Simulation summary

compound & space group & functional & remark & result \\
\hline
Ag2PbO2 & C2/c & r²SCAN & - & mean phonon frequency (Ag) 103 cm-1; mean phonon frequency (Pb) 87 cm-1; mean phonon frequency (O) 385 cm-1 \\
RbSc(SO4)2 & P-3m1 & r²SCAN & has imaginary modes & most imaginary phonon frequency -81 cm-1; highest phonon frequency 1298 cm-1; highest longitudinal phonon frequency at gamma 1298 cm-1 \\
BaGeTeO6 & P-6c2 & r²SCAN & - & electron Frohlich coupling 2.34; electron polaron binding 131 meV; electron polaron mass 0.80 m_e; hole Frohlich coupling 4.46; hole polaron binding 263 meV; hole polaron mass 6.3 m_e \\
CsSnSe2S & P-1 & r2SCAN+rVV10 & - & rms displacement at 298 K (Se, a) 0.135 Å; rms displacement at 298 K (Se, b) 0.153 Å; rms displacement at 298 K (Se, c) 0.173 Å; rms displacement at 298 K (S, a) 0.117 Å; rms displacement at 298 K (S, b) 0.137 Å; rms displacement at 298 K (S, c) 0.190 Å \\